[r2SCAN+rVV10] unsupported ultrathin film of rutile-phase TiO₂ (P42/mnm) consisting of 10 cation planes parallel to (001), 2×2 slab model with a 84 Å² cross section, 8 H₂O added to each of its two faces (remark: not checked against measurements): mean d(M–H₂O) for surface H₂O bonded to 1 cation = 2.19 Å, average Bader charge of surface H₂O bonded to 1 cation = 0.01 e